Simulation summary

Task: estimate the LDA on r²SCAN+rVV10 geometries result for a free-standing (010) slab of monoclinic (P21/c) ZrO2 with 6 cation layers (27 Å² surface cell with 2 O chemisorbed on each side of the slab in a peroxide configuration) (remark: not checked against measurements).
Answer: γ_surf (mean of both faces, relative to the crystal and free O2 at 0 K) 1.1 J m-2, relative energy (references: bulk monoclinic P21/c and free O2, 0 K) 293.2 meV per cation, reaction energy per O added to the bare film as a peroxide from O2 (negative if favourable) -0.442 eV and abs. face-to-face vacuum-level offset 0.01 eV

Task: estimate the PBEsol on r²SCAN+rVV10 geometries result for a freestanding HfO2 membrane with (100) faces and 6 cation layers, derived from the polar oIII polymorph (Pca2_1) (c as the polar axis, 1 O removed from each side per 25 Å² cell, 2 F added for every O removed) (remark: not checked against measurements).
Answer: γ_surf (mean of both faces, relative to the crystal and free HF and H2O at 0 K) 0.1 J m-2, E − E_ref (ref.: bulk monoclinic P21/c with isolated HF and H2O at 0 K) 78.3 meV per cation, energy of the parent bulk crystal relative to the bulk monoclinic (P21/c) phase 60.0 meV per cation, reaction energy ΔE_r of the pristine film with HF, releasing H2O, per O replaced by 2 F (negative if favourable) -2.465 eV and abs. face-to-face vacuum-level offset 0.00 eV

Q: What does HSE06 on r²SCAN+rVV10 geometries give for a slab model of the tetragonal Hf0.5Zr0.5O2 (001) surface (P42/nmc, free-standing, 6 cation layers) (hkl relative to a 3.6 Å × 3.6 Å × 5.2 Å cell, alternating Hf and Zr cation planes, each surface covered with 2 H2O per 26 Å² cell) (remark: the same calculation in r2SCAN+rVV10 missed its lab check; it may have no barrier to the lower form; only metastable)?
A: The γ_surf (mean of both faces, relative to the crystal and free H2O at 0 K) is -0.1 J m-2 and the integral adsorption energy per H2O, starting from the uncovered film (negative for exothermic uptake) is -1.090 eV.